Calculated properties

compound & symmetry & theory & remark & result \\
\hline
Ga6AlTcSi8O28 & P1 & DFT-r2SCAN & the magnetic order is undecided & largest local moment 2.17 μ_B; J$_{s}$ 0.10 T; E(lowest non-FM order) − E(FM) 0.0 meV per magnetic atom \\
Cs$_{2}$PbHf$_{2}$O$_{6}$ & I4/mmm, No. 139 & DFT-r2SCAN & - & E$_{form}$ -2.7 eV atom⁻¹ \\